Relaxed structures from a DFT study of N on O's site at the threading edge (a-type) dislocation in ZnO (P63mc)

They can include metastable forms and reference structures, such as a clean host or a free molecule. Learned potentials proposed many of the starting structures, and made any amorphous part.

The defect in the dipole's cell (NO339Zn340, charge +1, net moment 2 μB), relaxed in r2SCAN:
680
Lattice="27.3351 0 0 1.646 28.0585 -0.0001 0 0 10.4225" pbc="T T T"
Zn 19.591 0.203 0
Zn 22.967 0.197 0
Zn 6.28 9.148 0.005
Zn 7.694 12.098 0.001
Zn 7.688 17.76 0
Zn 21.22 22.757 0.029
Zn 24.616 22.774 0.03
Zn 28.155 23.049 -0.001
Zn 22.918 25.504 0.011
Zn 19.531 25.578 0.005
Zn 26.318 25.584 0.004
O 6.253 9.195 1.947
O 9.185 9.282 1.934
O 22.899 11.291 1.946
O 19.802 11.351 1.949
O 25.987 11.388 1.949
O 10.794 12.022 1.948
O 21.363 14.155 1.929
O 24.417 14.177 1.929
O 18.35 14.368 1.944
O 27.417 14.434 1.944
O 22.889 16.956 1.893
O 19.931 17.182 1.922
O 25.84 17.232 1.924
O 21.554 20.055 1.877
O 24.211 20.078 1.877
O 18.667 20.261 1.95
O 19.592 0.19 1.991
O 22.966 0.182 1.99
O 16.201 0.3 1.986
O 26.377 0.276 1.985
O 2.499 0.459 1.984
O 12.768 0.497 1.985
O 5.945 0.636 1.988
O 9.346 0.651 1.989
O 21.286 2.896 1.979
O 24.66 2.92 1.979
O 0.737 3.028 1.979
O 17.919 2.951 1.979
O 14.525 3.086 1.98
O 4.193 3.229 1.986
O 11.088 3.3 1.988
O 7.65 3.452 2.002
O 22.963 5.636 1.969
O 19.636 5.661 1.97
O 26.308 5.689 1.971
O 2.359 5.83 1.975
O 16.301 5.756 1.971
O 12.925 5.923 1.975
O 5.813 6.115 1.991
O 9.464 6.229 1.996
O 18.154 8.539 1.959
O 21.327 8.453 1.958
O 24.515 8.467 1.958
O 27.671 8.588 1.959
O 15.035 8.703 1.96
O 3.399 8.807 1.958
O 12.012 8.913 1.953
O 16.751 11.536 1.955
O 1.674 11.622 1.954
O 13.743 11.748 1.956
O 4.623 11.933 1.951
O 7.69 12.114 1.955
O 15.348 14.59 1.955
O 3.065 14.714 1.954
O 12.35 14.808 1.956
O 6.127 14.899 1.96
O 9.26 14.928 1.96
O 16.949 17.431 1.953
O 1.488 17.513 1.953
O 13.925 17.613 1.959
O 4.553 17.688 1.961
O 10.831 17.732 1.963
O 7.687 17.759 1.964
O 27.121 20.304 1.95
O 2.877 20.449 1.962
O 15.611 20.398 1.961
O 6.057 20.533 1.965
O 12.466 20.502 1.964
O 9.268 20.551 1.966
O 21.165 22.78 2.034
O 24.674 22.798 2.03
O 17.691 23.003 1.987
O 28.164 23.031 1.986
O 4.242 23.194 1.976
O 14.302 23.172 1.977
O 7.607 23.271 1.974
O 10.952 23.263 1.974
O 22.918 25.5 2.005
O 19.53 25.574 1.999
O 26.321 25.577 1.998
O 2.451 25.77 1.985
O 16.09 25.774 1.986
O 5.89 25.933 1.982
O 12.676 25.936 1.982
O 9.288 25.99 1.982
Zn 22.891 18.777 2.492
Zn 20.045 19.026 2.548
Zn 22.918 21.685 2.514
Zn 19.589 2.072 2.6
Zn 22.978 2.064 2.6
Zn 16.192 2.185 2.598
Zn 26.389 2.159 2.598
Zn 2.506 2.342 2.598
Zn 12.761 2.384 2.599
Zn 5.966 2.528 2.601
Zn 9.338 2.544 2.602
Zn 17.948 4.825 2.596
Zn 21.293 4.768 2.596
Zn 24.645 4.793 2.596
Zn 0.692 4.901 2.596
Zn 14.58 4.959 2.595
Zn 4.133 5.098 2.602
Zn 11.146 5.172 2.604
Zn 7.65 5.35 2.609
Zn 19.716 7.524 2.596
Zn 22.924 7.5 2.595
Zn 26.127 7.547 2.597
Zn 16.545 7.609 2.597
Zn 1.94 7.658 2.598
Zn 13.446 7.736 2.596
Zn 4.978 7.841 2.601
Zn 10.451 7.92 2.597
Zn 21.332 10.307 2.592
Zn 24.473 10.32 2.592
Zn 18.217 10.393 2.594
Zn 27.576 10.44 2.594
Zn 15.17 10.557 2.594
Zn 3.264 10.659 2.592
Zn 12.165 10.762 2.59
Zn 6.209 11.03 2.61
Zn 9.221 11.105 2.606
Zn 22.898 13.135 2.58
Zn 19.788 13.196 2.584
Zn 26.002 13.233 2.583
Zn 16.769 13.391 2.588
Zn 1.675 13.476 2.587
Zn 13.767 13.604 2.591
Zn 4.657 13.779 2.6
Zn 10.769 13.863 2.602
Zn 7.703 13.952 2.61
Zn 21.338 15.986 2.566
Zn 24.455 16.01 2.566
Zn 18.351 16.218 2.579
Zn 27.433 16.286 2.58
Zn 15.367 16.449 2.591
Zn 3.083 16.567 2.596
Zn 12.339 16.66 2.599
Zn 6.142 16.75 2.605
Zn 9.251 16.78 2.605
Zn 25.741 19.079 2.554
Zn 17.088 19.289 2.591
Zn 1.38 19.37 2.594
Zn 4.491 19.548 2.597
Zn 14.007 19.473 2.594
Zn 7.668 19.621 2.599
Zn 10.854 19.593 2.598
Zn 19.376 22.031 2.563
Zn 26.47 22.087 2.566
Zn 15.957 22.243 2.581
Zn 2.571 22.299 2.584
Zn 5.942 22.399 2.591
Zn 9.278 22.419 2.593
Zn 12.606 22.366 2.59
Zn 21.21 24.66 2.608
Zn 24.633 24.676 2.606
Zn 17.761 24.876 2.599
Zn 28.1 24.903 2.599
Zn 14.344 25.047 2.596
Zn 4.209 25.07 2.595
Zn 7.602 25.145 2.597
Zn 10.97 25.137 2.597
Zn 22.923 27.388 2.607
Zn 19.518 27.463 2.603
Zn 26.337 27.465 2.603
Zn 2.458 27.654 2.599
Zn 16.085 27.659 2.599
Zn 5.907 27.817 2.597
Zn 12.669 27.82 2.598
Zn 9.295 27.871 2.601
Zn 7.747 8.355 2.769
O 22.898 18.745 4.437
O 22.901 13.129 4.542
O 19.781 13.187 4.546
O 26.015 13.224 4.546
O 21.335 15.972 4.519
O 24.464 15.995 4.52
O 18.347 16.203 4.545
O 27.441 16.273 4.547
O 20.036 19.008 4.509
O 25.749 19.067 4.516
O 19.59 2.085 4.589
O 22.978 2.079 4.589
O 16.192 2.202 4.588
O 26.389 2.182 4.587
O 2.506 2.368 4.589
O 12.76 2.403 4.59
O 5.961 2.537 4.596
O 9.34 2.55 4.596
O 17.95 4.838 4.578
O 21.294 4.782 4.577
O 24.644 4.81 4.577
O 0.691 4.923 4.58
O 14.581 4.975 4.58
O 4.135 5.12 4.589
O 11.137 5.193 4.593
O 7.642 5.321 4.61
O 19.717 7.529 4.564
O 22.924 7.508 4.564
O 16.548 7.611 4.563
O 26.128 7.555 4.563
O 1.945 7.665 4.562
O 13.451 7.735 4.561
O 4.986 7.846 4.56
O 10.47 7.919 4.553
O 7.771 8.063 4.61
O 21.331 10.306 4.556
O 24.478 10.32 4.556
O 18.211 10.388 4.559
O 27.588 10.434 4.559
O 15.163 10.547 4.562
O 3.28 10.654 4.56
O 12.157 10.76 4.558
O 6.237 10.975 4.561
O 9.207 11.06 4.554
O 16.756 13.378 4.556
O 1.693 13.464 4.556
O 13.754 13.593 4.561
O 4.679 13.752 4.562
O 10.755 13.841 4.562
O 7.707 13.925 4.564
O 15.362 16.434 4.563
O 3.093 16.549 4.563
O 12.331 16.645 4.567
O 6.147 16.734 4.568
O 9.248 16.765 4.569
O 17.094 19.273 4.566
O 1.378 19.354 4.566
O 4.489 19.536 4.571
O 14.009 19.46 4.571
O 7.666 19.613 4.573
O 10.854 19.583 4.572
O 22.923 21.674 4.611
O 19.366 22.023 4.595
O 26.482 22.082 4.593
O 15.954 22.241 4.584
O 2.574 22.3 4.584
O 5.941 22.403 4.58
O 9.277 22.423 4.579
O 12.606 22.367 4.58
O 21.211 24.649 4.621
O 24.634 24.672 4.619
O 17.763 24.886 4.597
O 28.098 24.919 4.596
O 4.207 25.087 4.587
O 10.97 25.15 4.585
O 14.346 25.06 4.588
O 7.601 25.16 4.585
O 22.923 27.393 4.604
O 19.519 27.473 4.599
O 26.337 27.48 4.598
O 2.457 27.678 4.591
O 16.085 27.677 4.592
O 5.904 27.836 4.589
O 12.67 27.835 4.59
O 9.294 27.886 4.59
Zn 22.892 16.951 5.145
Zn 19.592 0.205 5.212
Zn 22.966 0.199 5.212
Zn 16.2 0.318 5.206
Zn 26.376 0.298 5.206
Zn 2.5 0.483 5.203
Zn 12.767 0.516 5.202
Zn 5.944 0.647 5.203
Zn 9.348 0.66 5.203
Zn 21.285 2.909 5.203
Zn 24.66 2.936 5.201
Zn 0.737 3.048 5.198
Zn 17.918 2.965 5.201
Zn 14.523 3.1 5.197
Zn 4.195 3.245 5.197
Zn 11.083 3.318 5.196
Zn 7.651 3.432 5.201
Zn 22.962 5.641 5.194
Zn 19.634 5.663 5.193
Zn 26.31 5.693 5.19
Zn 2.37 5.831 5.18
Zn 16.296 5.755 5.187
Zn 12.907 5.921 5.173
Zn 5.841 6.123 5.165
Zn 9.411 6.266 5.152
Zn 21.326 8.446 5.195
Zn 18.156 8.529 5.195
Zn 24.514 8.46 5.195
Zn 27.67 8.575 5.196
Zn 15.044 8.686 5.196
Zn 3.394 8.797 5.198
Zn 12.034 8.906 5.196
Zn 6.28 9.148 5.216
Zn 9.192 9.246 5.205
Zn 19.798 11.338 5.195
Zn 22.9 11.28 5.194
Zn 25.993 11.375 5.196
Zn 16.747 11.521 5.195
Zn 1.681 11.609 5.196
Zn 13.744 11.736 5.197
Zn 4.639 11.911 5.201
Zn 10.79 12.006 5.201
Zn 7.694 12.098 5.212
Zn 21.359 14.14 5.185
Zn 24.426 14.162 5.185
Zn 18.34 14.352 5.188
Zn 27.43 14.421 5.188
Zn 15.338 14.577 5.196
Zn 3.081 14.699 5.199
Zn 12.341 14.797 5.204
Zn 6.135 14.891 5.209
Zn 9.259 14.923 5.21
Zn 19.928 17.171 5.171
Zn 25.846 17.225 5.172
Zn 16.943 17.418 5.196
Zn 1.498 17.501 5.199
Zn 13.919 17.605 5.205
Zn 4.559 17.684 5.209
Zn 10.828 17.731 5.21
Zn 7.688 17.76 5.211
Zn 21.574 19.959 5.193
Zn 24.195 20.014 5.178
Zn 18.677 20.245 5.2
Zn 27.117 20.297 5.202
Zn 15.613 20.399 5.207
Zn 2.876 20.454 5.208
Zn 6.056 20.542 5.209
Zn 12.467 20.507 5.208
Zn 9.268 20.56 5.209
Zn 21.159 22.771 5.227
Zn 24.685 22.799 5.231
Zn 17.696 23.013 5.21
Zn 28.16 23.048 5.212
Zn 4.239 23.214 5.206
Zn 14.305 23.187 5.205
Zn 7.606 23.288 5.205
Zn 10.954 23.278 5.205
Zn 22.918 25.506 5.228
Zn 19.531 25.585 5.217
Zn 26.321 25.594 5.217
Zn 2.451 25.795 5.207
Zn 16.091 25.793 5.207
Zn 5.89 25.953 5.204
Zn 9.289 26.006 5.204
Zn 12.677 25.953 5.204
O 9.185 9.282 7.145
O 21.362 14.15 7.141
O 24.418 14.172 7.141
O 22.889 16.946 7.092
O 19.931 17.181 7.134
O 25.841 17.229 7.135
O 21.559 20.034 7.109
O 24.207 20.055 7.106
O 19.593 0.186 7.202
O 22.966 0.178 7.202
O 16.203 0.296 7.199
O 26.374 0.271 7.198
O 2.498 0.457 7.195
O 12.769 0.496 7.197
O 5.944 0.636 7.199
O 9.347 0.651 7.2
O 17.919 2.95 7.191
O 21.286 2.893 7.191
O 24.66 2.918 7.19
O 0.736 3.027 7.191
O 14.526 3.084 7.192
O 4.192 3.228 7.197
O 11.088 3.299 7.199
O 7.65 3.451 7.213
O 22.963 5.635 7.181
O 19.636 5.66 7.181
O 26.308 5.688 7.182
O 2.359 5.829 7.186
O 16.301 5.755 7.183
O 12.926 5.923 7.187
O 5.813 6.114 7.202
O 9.464 6.229 7.207
O 18.154 8.538 7.171
O 21.327 8.452 7.169
O 24.515 8.466 7.169
O 27.671 8.587 7.17
O 15.035 8.702 7.172
O 3.399 8.806 7.17
O 12.013 8.913 7.165
O 6.253 9.195 7.159
O 19.801 11.349 7.16
O 22.899 11.288 7.158
O 25.987 11.386 7.16
O 16.751 11.536 7.166
O 1.674 11.621 7.165
O 13.743 11.748 7.167
O 4.623 11.933 7.162
O 10.794 12.022 7.16
O 7.69 12.114 7.167
O 18.35 14.366 7.156
O 27.417 14.433 7.155
O 15.348 14.59 7.166
O 3.065 14.714 7.165
O 12.35 14.808 7.167
O 6.127 14.899 7.171
O 9.26 14.928 7.172
O 16.95 17.431 7.164
O 1.488 17.512 7.164
O 13.925 17.613 7.171
O 4.552 17.688 7.173
O 10.831 17.732 7.174
O 7.687 17.759 7.175
O 18.672 20.257 7.161
O 27.117 20.302 7.162
O 2.876 20.449 7.173
O 15.612 20.398 7.172
O 6.057 20.533 7.176
O 12.467 20.502 7.176
O 9.269 20.551 7.177
O 21.184 22.761 7.219
O 24.654 22.779 7.218
O 17.698 22.999 7.196
O 28.156 23.027 7.196
O 4.24 23.193 7.188
O 14.304 23.172 7.188
O 7.607 23.271 7.186
O 10.953 23.263 7.186
O 22.918 25.492 7.221
O 19.536 25.564 7.211
O 26.314 25.567 7.21
O 2.449 25.767 7.196
O 16.092 25.772 7.197
O 5.889 25.932 7.193
O 12.677 25.936 7.193
O 9.288 25.989 7.193
Zn 22.895 18.748 7.734
Zn 22.91 21.622 7.716
Zn 19.59 2.069 7.811
Zn 22.978 2.061 7.811
Zn 16.193 2.182 7.809
Zn 26.388 2.156 7.81
Zn 2.506 2.341 7.81
Zn 12.762 2.383 7.81
Zn 5.966 2.528 7.812
Zn 9.338 2.543 7.813
Zn 17.948 4.823 7.807
Zn 21.293 4.766 7.807
Zn 24.645 4.791 7.807
Zn 0.691 4.899 7.808
Zn 14.58 4.958 7.806
Zn 4.132 5.097 7.813
Zn 11.146 5.172 7.815
Zn 7.65 5.35 7.821
Zn 19.716 7.522 7.807
Zn 22.924 7.499 7.807
Zn 26.127 7.546 7.808
Zn 16.545 7.608 7.808
Zn 1.94 7.657 7.809
Zn 13.446 7.736 7.808
Zn 4.978 7.841 7.812
Zn 10.451 7.92 7.808
Zn 21.332 10.306 7.803
Zn 24.473 10.319 7.803
Zn 18.216 10.392 7.806
Zn 27.577 10.439 7.806
Zn 15.17 10.556 7.806
Zn 3.265 10.658 7.803
Zn 12.165 10.761 7.801
Zn 6.209 11.03 7.822
Zn 9.221 11.105 7.817
Zn 22.898 13.132 7.793
Zn 19.787 13.194 7.796
Zn 26.004 13.231 7.795
Zn 16.768 13.391 7.8
Zn 1.676 13.476 7.798
Zn 13.767 13.604 7.802
Zn 4.658 13.779 7.812
Zn 10.769 13.863 7.814
Zn 7.703 13.952 7.821
Zn 21.338 15.982 7.773
Zn 24.455 16.005 7.773
Zn 18.351 16.217 7.792
Zn 27.434 16.284 7.791
Zn 15.367 16.449 7.803
Zn 3.083 16.567 7.808
Zn 12.339 16.66 7.81
Zn 6.142 16.751 7.816
Zn 9.251 16.78 7.817
Zn 20.04 19.019 7.78
Zn 25.746 19.072 7.779
Zn 17.089 19.289 7.802
Zn 1.38 19.37 7.805
Zn 4.49 19.549 7.809
Zn 14.008 19.473 7.806
Zn 7.667 19.621 7.81
Zn 10.855 19.593 7.809
Zn 19.379 22.026 7.79
Zn 26.464 22.08 7.793
Zn 15.96 22.243 7.794
Zn 2.568 22.298 7.797
Zn 5.941 22.399 7.802
Zn 9.278 22.42 7.804
Zn 12.607 22.366 7.801
Zn 21.213 24.643 7.822
Zn 24.63 24.659 7.823
Zn 17.762 24.873 7.811
Zn 28.098 24.9 7.811
Zn 14.345 25.047 7.807
Zn 4.208 25.069 7.807
Zn 7.602 25.145 7.808
Zn 10.97 25.137 7.808
Zn 22.923 27.383 7.818
Zn 19.52 27.457 7.815
Zn 26.335 27.459 7.815
Zn 2.457 27.652 7.81
Zn 16.086 27.657 7.81
Zn 5.906 27.817 7.809
Zn 12.67 27.82 7.81
Zn 9.295 27.871 7.812
Zn 7.747 8.355 7.98
O 21.337 15.974 9.728
O 24.462 15.996 9.729
O 22.903 18.734 9.677
O 20.054 19.021 9.74
O 25.746 19.07 9.742
O 19.59 2.084 9.8
O 22.978 2.077 9.8
O 16.193 2.201 9.799
O 26.388 2.18 9.798
O 2.506 2.368 9.8
O 12.76 2.403 9.802
O 5.961 2.538 9.807
O 9.34 2.55 9.808
O 17.95 4.838 9.789
O 21.294 4.781 9.788
O 24.644 4.809 9.788
O 0.691 4.922 9.791
O 14.581 4.975 9.792
O 4.135 5.12 9.801
O 11.137 5.193 9.804
O 7.641 5.322 9.822
O 19.717 7.529 9.775
O 22.924 7.508 9.775
O 16.548 7.611 9.775
O 26.128 7.554 9.774
O 1.945 7.665 9.773
O 13.451 7.736 9.772
O 4.986 7.846 9.771
O 10.47 7.92 9.764
O 7.772 8.063 9.822
O 21.331 10.307 9.768
O 24.478 10.32 9.768
O 18.212 10.389 9.77
O 27.588 10.434 9.77
O 15.163 10.548 9.773
O 3.28 10.654 9.771
O 12.158 10.76 9.77
O 6.237 10.975 9.772
O 9.207 11.06 9.765
O 22.9 13.13 9.754
O 19.781 13.188 9.758
O 26.016 13.224 9.758
O 16.758 13.38 9.768
O 1.693 13.465 9.767
O 13.755 13.593 9.773
O 4.679 13.752 9.773
O 10.755 13.841 9.773
O 7.707 13.925 9.776
O 18.353 16.208 9.757
O 27.439 16.275 9.758
O 15.365 16.435 9.774
O 3.092 16.55 9.775
O 12.332 16.645 9.778
O 6.147 16.734 9.78
O 9.249 16.765 9.78
O 17.1 19.275 9.776
O 1.376 19.355 9.777
O 4.488 19.536 9.783
O 14.012 19.46 9.782
O 7.666 19.613 9.784
O 10.854 19.583 9.784
N 22.915 21.68 9.847
O 19.362 22.035 9.81
O 26.481 22.092 9.81
O 15.954 22.243 9.795
O 2.573 22.301 9.795
O 5.941 22.403 9.791
O 9.277 22.423 9.791
O 12.605 22.367 9.791
O 21.208 24.644 9.832
O 24.634 24.661 9.831
O 17.76 24.889 9.807
O 28.1 24.921 9.806
O 4.207 25.087 9.798
O 10.97 25.15 9.796
O 14.345 25.06 9.799
O 7.601 25.16 9.796
O 22.923 27.391 9.815
O 19.519 27.47 9.81
O 26.336 27.475 9.81
O 2.457 27.678 9.801
O 16.085 27.678 9.803
O 5.904 27.837 9.801
O 12.67 27.835 9.801
O 9.294 27.887 9.802
Zn 16.201 0.316 10.416
Zn 26.375 0.295 10.416
Zn 2.5 0.483 10.414
Zn 12.767 0.517 10.414
Zn 5.944 0.647 10.414
Zn 9.348 0.66 10.414
Zn 21.286 2.908 10.414
Zn 24.66 2.935 10.412
Zn 0.736 3.047 10.409
Zn 17.919 2.964 10.412
Zn 14.524 3.1 10.408
Zn 4.195 3.245 10.409
Zn 11.083 3.318 10.407
Zn 7.651 3.432 10.412
Zn 22.962 5.641 10.405
Zn 19.635 5.663 10.404
Zn 26.31 5.693 10.401
Zn 2.369 5.831 10.391
Zn 16.296 5.755 10.398
Zn 12.907 5.921 10.384
Zn 5.841 6.123 10.376
Zn 9.411 6.266 10.363
Zn 21.326 8.446 10.406
Zn 18.157 8.529 10.406
Zn 24.514 8.46 10.406
Zn 27.67 8.575 10.408
Zn 15.044 8.687 10.407
Zn 3.393 8.797 10.409
Zn 12.034 8.906 10.407
Zn 9.192 9.246 10.416
Zn 19.798 11.339 10.406
Zn 22.9 11.28 10.406
Zn 25.993 11.375 10.407
Zn 16.748 11.523 10.406
Zn 1.681 11.61 10.407
Zn 13.745 11.737 10.409
Zn 4.639 11.911 10.412
Zn 10.79 12.006 10.413
Zn 21.358 14.141 10.396
Zn 24.427 14.162 10.396
Zn 18.341 14.356 10.399
Zn 27.431 14.423 10.399
Zn 15.339 14.578 10.407
Zn 3.081 14.699 10.41
Zn 12.341 14.797 10.415
Zn 6.135 14.892 10.42
Zn 9.259 14.923 10.421
Zn 22.892 16.939 10.374
Zn 19.934 17.179 10.383
Zn 25.843 17.226 10.385
Zn 16.947 17.42 10.407
Zn 1.496 17.503 10.41
Zn 13.92 17.605 10.417
Zn 4.558 17.685 10.42
Zn 10.829 17.731 10.421
Zn 21.589 20.026 10.362
Zn 24.198 20.055 10.355
Zn 18.68 20.256 10.411
Zn 27.119 20.307 10.412
Zn 15.617 20.399 10.417
Zn 2.875 20.455 10.419
Zn 6.056 20.542 10.42
Zn 12.469 20.507 10.419
Zn 9.269 20.559 10.42
Zn 17.699 23.015 10.421
Zn 4.238 23.214 10.417
Zn 14.305 23.187 10.416
Zn 7.606 23.288 10.416
Zn 10.954 23.278 10.416
Zn 2.451 25.795 10.419
Zn 16.089 25.794 10.419
Zn 5.89 25.953 10.415
Zn 9.289 26.006 10.415
Zn 12.677 25.953 10.415
